Calculated properties

According to HSE06 ΔSCF on r2SCAN+rVV10 geometries, a C atom (bonded to 3 H and N; one of 4 alike) of intact adsorbed Hf(NEtMe)4 on clean α-Al2O3(0001) (adsorbed at a surface density of 0.73 × 10¹⁴ per cm²) (remark: not checked against measurements) has a core-level shift of C 1s, referenced to C bonded to 3 H and N in isolated Hf(NEtMe)4, mean of 4 such atoms of -0.43 eV.
At the PBEsol level, the band of the rock of CH3 bonded to N (mixed with the antisymmetric N-C stretch of CH3 bonded to N; the 3rd highest in wavenumber of 4 such; 5 modes per cell) at the reacting site after the step Hf(NMe2)4 → Hf(NMe2)3* + NMe2* on uncovered (111) face of iridium (simulation cell of 1.0 nm²) (remark: such values missed their lab check in r2SCAN+rVV10; the product may have lower forms) shows a mean harmonic wavenumber weighted by IR intensity of 1093 cm⁻¹.
According to rev-vdW-DF2, a bilayer of GaSe-type GaInS2 (S-Ga-In-S from the bottom) in AbbA BaaB stacking (sites lettered from the bottom, anions in capitals) (remark: not checked against measurements) has a valence band edge referenced to the upper vacuum level of -6.559 eV and an E_C − E_vac,top of -5.219 eV.
At the HSE06-D3(BJ)//r2SCAN+rVV10 level, the etch step (*Si)GeCl3 + *Ge-Cl → *Si + *Ge + GeCl4(g) (GeCl4 leaving, with a neighbour's Cl; once the site has reacted with 2 Cl2) on (2×1)-reconstructed Si0.5Ge0.5(100) surface with each dimer atom terminated by one chlorine atom (at the Ge that starts bonded to Cl at 2.18, Cl at 2.18, Cl at 2.19, Cl at 2.78 and Si at 2.53 Å, whose 2.53 Å bond breaks, 1.22 nm² cell) (remark: r2SCAN+rVV10 missed its lab check on barriers; a higher saddle may lie on the way; includes the strain of a crowded layer; one random arrangement of the alloy; the saddle covers only a later part of the step) shows an E_act (measured from the beginning of the reaction pathway) of 0.32 eV and an overall activation energy (maximum energy rise from any state to any later state, desorption included) of 0.38 eV.
At the r2SCAN level, an O atom (bonded to 1 Ga and 2 Zn; 3.74 Å from the defect) at an O vacancy (charge +2; the missing O was bonded to 2 Ga and 1 Zn; nearest metals Ga at 1.9 Å, Zn at 2.6 Å, Ga at 2.6 Å, Ga at 3.3 Å and Zn at 3.4 Å) in amorphous mixed oxide of indium, gallium and zinc in the atomic proportions 1:3:2 (remark: not checked against measurements; a learned potential made the glass; without the cell's charged background, about 0.2 eV higher per unit of positive charge; with the core hole its sign may differ) shows an initial-state O 1s binding energy relative to the average for oxygen in the defect-free film of -0.67 eV and an initial-state O 1s core-level shift (CLS) from the same atom's binding energy in the pristine structure of -0.29 eV.
At the r2SCAN-D4/SMD//B3LYP-D4 level, the reaction of NH2OH, via its O atom, with the SiO2 cluster model Si(OSiH3)2F-OSiH3 that breaks the Si–O bond in aqueous solution (with 3 extra explicit water molecules and 1 M etchant, via an associative route) (remark: this method missed its lab check) shows an activation free energy at 25 °C (largest rise from the reactants or any earlier minimum) of 71.1 kJ/mol and a log10 of the reaction rate per bond in 1/s from the Eyring equation at 25 °C with 1 M etchant of 0.3.
At the HSE06 on r2SCAN+rVV10 geometries level, polar orthorhombic (Pca21) HfO2 with Mg on 6.25% of the cation sites and compensating vacancies on 3.12% of the O sites ((111)-oriented film at +2% epitaxial strain, biaxial, one Hf30Mg2O62 special quasirandom structure, uniform switching through the t-phase) (remark: the tetragonal structure is distorted) shows a theoretical energy gap (at the transition state) of 5.8 eV.
At the r2SCAN on HSE06 geometries level, As on N's site next to Fe on Ga's site in wurtzite GaN [P63mc] (charge -1, spin 2, about C1 symmetry, nucleus: Ga with 4 N at 1.90 to 1.96 Å, 3.23 Å from the atom with the most spin) shows an e²qQ/h for ⁶⁹Ga of -12.4 MHz and a net spin within the atom's Voronoi cell of 0.008 electrons.
According to rev-vdW-DF2//r2SCAN+rVV10, the Si2Cl6/GaAs(110) adsorption system with a bare substrate (intact molecule, surface coverage 0.74 nm^-2) (remark: the same calculation in r2SCAN+rVV10 missed its lab check; at best metastable, as a reacted form is lower in r2SCAN+rVV10) has an electronic adsorption energy ΔE_ads, exothermic negative of -0.49 eV.
At the LAK on r2SCAN geometries level, BN in the cubic F-43m structure with 3.12% of the B atoms replaced by Be (2.7×10²¹ cm⁻³) (regularly spaced neutral dopants, constrained to the pristine r2SCAN cell, no SO coupling) (remark: the same calculation in HSE06 missed its lab check) shows a theoretical band-gap change ΔE_g for jellium hole doping of the pure host to the same carrier concentration of 0.054 eV, a conductivity effective mass of the undoped host with an equal hole concentration in jellium of 0.721 m_e and a ħω_p (unscreened, undoped host with jellium background, equal hole density) of 2.25 eV.
According to r2SCAN, interstitial Cl in WN [Pm-3m] (most stable site, Cl takes a site of N and pushes that atom out, Cl next to 4 W and 8 N, host N displaced off the lattice sites) has a Cl LVM energy (lowest of 3 modes, fixed host) of 18 meV, a second-lowest of the three local vibrational mode energies of Cl (host atoms fixed) of 56 meV and a highest vibrational mode energy ħω of Cl (host atoms fixed) of 57 meV.
At the binary-encounter-Bethe (BEB) theory on G0W0 levels//ωB97X-D3(BJ) level, gaseous H2S (name: hydrogen sulfide) (remark: not checked against measurements) shows a total electron-impact ionization cross section Q_ion(100 eV) of 4.35 Å², a total electron-impact ionization cross section Q_ion(200 eV) of 3.25 Å², a total electron-impact ionization cross section Q_ion(500 eV) of 1.81 Å² and a total electron-impact ionization cross section Q_ion(1000 eV) of 1.07 Å².